At the PBE+U level, Mn3ReO6 (P-1, No. 2) shows an average volume per atom of 11 A^3/atom. At the MACE-MPA-0 (machine-learned potential) level, LiPt3 (Pm-3m) shows an average volume per atom of 14 A^3/atom. At the DFT (PBEsol) level, In3Ga2AlN6 (P3m1, No. 156) shows a lattice parameter a of 3.338 angstrom, a lattice parameter c of 16.45 angstrom, a ρ of 6.222 g/cm3, a nearest-neighbor distance averaged over all atoms of 1.991 angstrom, a distance from nitrogen to the closest atom in its first coordination shell of 1.868 angstrom and a longest N–X distance (X = first-shell neighbor) of 2.180 angstrom. At the DFT (PBEsol) level, Ca2ZrTiO6 (P4mm) shows an elastic stiffness c33 of 98.40 GPa, an elastic stiffness c44 of 21.61 GPa, a ν_H of 0.340, a longitudinal wave speed c_L in a polycrystal of 6.325 km s⁻¹, an aggregate shear-wave velocity V_S of 3.116 km s⁻¹ and a Debye temperature derived from elastic moduli of 442.7 K. According to PBE+D3(BJ), ordered In0.5Al0.5N (P-4m2, No. 115) has an aggregate shear-wave velocity V_S of 3.800 km s⁻¹ and a Debye temperature derived from elastic moduli of 537.4 K. At the WC level, WReS2Se2 (P3m1) shows a calculated band gap of 0.0 eV. At the r2SCAN meta-GGA level, Ru7Ag3 (P-6m2) (on the lattice of Ru7Rh3) shows a near-Fermi-level density of states (DOS, window half-width ≈ 0.2 eV) of 0.629 states/eV per atom. According to EAM (force field), AgCuAl2 (P-6m2, No. 187) (remark: doubtful: it relaxed to a cell whose proportions differ from the given one's by over 8%; without LO-TO splitting) has a highest optical phonon frequency at Γ of 275 cm-1. At the HSE06 hybrid DFT level, In4AsN3 (P-43m, No. 215) shows a calculated band gap of 0.0 eV. At the LAK level, HgTl2Te4 (I-4) shows a calculated minimum direct energy gap of 0.199 eV. At the r2SCAN meta-GGA level, CoRu2 (P-3m1) (remark: doubtful: it includes the strain energy of another functional's geometry) shows an E_form of 0.2 eV/atom. According to r2SCAN meta-GGA, Cd2PbGeAs4 (I-4) has an E_form of -0.1 eV/atom. At the MACE-MPA-0 (machine-learned potential) level, Si3GeSn2 (F222) shows a bulk modulus K of 71 GPa. According to DFT (PBE), ScIn2GaN4 (Cmmm, No. 65) (+2.4% biaxial strain in the (001) plane) has a lattice parameter a of 6.615 angstrom, a cell parameter along the b axis of 13.24 angstrom, a lattice parameter c of 4.510 angstrom, a ρ of 6.732 g/cm3, a nearest-neighbor distance averaged over all atoms of 2.228 angstrom and a distance from indium to the closest atom in its first coordination shell of 2.255 angstrom. At the SevenNet-0 (machine-learned potential) level, Sr2CaO3 (P-3m1) (+1.2% biaxial strain in the (0001) plane) (remark: without LO-TO splitting) shows a highest optical phonon frequency at Γ of 409 cm-1. According to PET-MAD-S 1.6 (machine-learned potential), CdS2 (Pa-3) (on the lattice of ZnS2) has a Hill-averaged shear modulus G_H of 34.65 GPa, a VRH Young's modulus of 96.45 GPa, an elastic stiffness c11 of 220.8 GPa, an elastic stiffness c12 of 112.7 GPa, an elastic stiffness c44 of 25.52 GPa and a ν_H of 0.392.